Simulation summary

When ZrWN (zirconium tungsten nitride) (Imma, no. 74) is calculated with PET-MAD-S 1.6 (machine-learned potential), the formation energy is -0.70 eV per atom.
When the Ir-Cu compound IrCu (Pm-3m, no. 221) is calculated with RPA@PBEsol (remark: doubtful: it includes the strain energy of another functional's geometry), the formation energy is 0.32 eV per atom.
We ran PET-OMat-S (machine-learned potential) on SrMgAuSi2 (strontium magnesium gold silicide) (I-4m2, no. 119) and found that its formation energy is -0.48 eV per atom.
When Na2TlPS4 (I-42m, no. 121) is calculated with PET-OMat-S (machine-learned potential), the formation energy is -0.73 eV per atom.
When ScInSSe (R3m, no. 160) is calculated with DFT (r2SCAN) (remark: doubtful: it includes the strain energy of another functional's geometry), the formation energy is -1.43 eV per atom.
When the Nb-Ni-Al compound Nb2NiAl8 (P4/mmm, no. 123) is calculated with optPBE-vdW, the formation energy is -0.33 eV per atom.
When ullmannite-type IrSbSe is calculated with SCAN (remark: doubtful: it includes the strain energy of another functional's geometry), the formation energy is -0.51 eV per atom.
When the Ru-Pt compound Ru2Pt (I4/mmm, no. 139) is calculated with RPA@r²SCAN, the formation energy is -0.02 eV per atom.
We ran N12 on B3GaN4 (P3m1, no. 156) and found that its formation energy is -0.72 eV per atom.
We ran r²SCAN+rVV10 on Cd2TlPN4 (Pmn21, no. 31) (remark: doubtful: it includes the strain energy of another functional's geometry) and found that its formation energy is -0.05 eV per atom.
We ran SevenNet-l3i5 (machine-learned potential) on TiGe2O6 (P-31m) and found that its formation energy is -2.03 eV per atom.
When CsSnTlCl6 (P312) is calculated with DFT (r2SCAN), the formation energy is -1.29 eV per atom.
We ran vdW-DF3-opt2 on Sc4Y3N7 (R3m) (remark: doubtful: it includes the strain energy of another functional's geometry) and found that its formation energy is -2.03 eV per atom.
We ran DFT-LDA on Ge3Sn3C2 (R3m, no. 160) and found that its formation energy is 0.51 eV per atom.
We ran DFT (r2SCAN) on the Fe-Pt-Ni compound FePt2Ni (P4/mmm, no. 123) and found that its formation energy is -0.30 eV per atom.
When MgZnSSe (P63mc, no. 186) is calculated with DFT (r2SCAN), the formation energy is -1.25 eV per atom.
We ran MS2 on TaNb2Si3C6 (P3m1) and found that its formation energy is 0.11 eV per atom.
When the Sc-Pt-Ga compound ScPtGa (P-62m, no. 189) is calculated with DFT (PBEsol), the formation energy is -1.09 eV per atom.
We ran optB88-vdW on Sn5Si3 (tin silicide) (Cm, no. 8) (remark: doubtful: it includes the strain energy of another functional's geometry) and found that its formation energy is 0.15 eV per atom.
When AuBPAs (Pmm2) is calculated with PET-OMat-S (machine-learned potential), the formation energy is -0.03 eV per atom.
We ran SevenNet-l3i5 (machine-learned potential) on hexagonal vanadium disilicide and found that its formation energy is -0.50 eV per atom. In experiments on it, the formation enthalpy is -125.52 kJ/mol (298 K).
We ran hybrid DFT (HSE06) on In4N3P (Cm, no. 8) and found that its formation energy is 0.13 eV per atom.
We ran MACE-MPA-0 (machine-learned potential) on Ga2SbBi (I-42d, no. 122) and found that its formation energy is -0.08 eV per atom.
When PbCdSSe (C2/m) is calculated with DFT (PBEsol), the formation energy is -0.52 eV per atom.